Computed values

r²SCAN with semicore states predicts that an O atom (bonded to 1 Ga and 2 Zn at 1.81 to 2.00 Å) in amorphous ternary oxide containing gallium and zinc in a mole ratio of 1 to 5 (melt-quench model no. 5, without defects) (remark: such values missed their lab check; a learned potential made the glass; the sign means little, as η is near 1) has a quadrupole coupling C_Q of ¹⁷O of -3.89 MHz.
ωB97M-V/SMD//B3LYP-D4 gives the aqueous reaction H3PO4 + Al(OH)2(NHAlF(OH)(H2O))(H2O) → P(O)(OH)2(OAlF(OH)(H2O)) + Al(OH)2(NH2)(H2O) (undissociated molecules at 1 mol/L in pure water, no explicit solvent) (remark: checked against only a few measurements) a Gibbs energy of reaction at 25 °C of -69.2 kJ/mol and an electronic energy of reaction of -68.9 kJ/mol.